DFT results

| crystal | system | method | remark | ν_imag(TS) (lower bound) [cm^-1] |
|---|---|---|---|---|
| α-quartz SiO2(0001) with 9.7 geminal silanols per nm² | etch step (*O)2SiF2 + HCl(g) + NH3(g) → (*O)SiClF2 + *OH + NH3(g) (HCl breaking the Si-O back bond, with NH3 as the proton's relay), 1.44 nm² cell | r²SCAN+rVV10 | the saddle covers only a later part of the step; so low a frequency is only rough | 59 |
| H/Si(110) at a coverage of one H on every top-layer Si atom | etch step (*Si)(*SiH)2SiH + HF(g) + H2O(g) → (*SiH)2SiHF + *SiH + H2O(g) (HF breaking the Si-Si back bond, with H2O as the proton's relay), 1.25 nm² slab model | r²SCAN+rVV10 | the saddle covers only part of the step | 314 |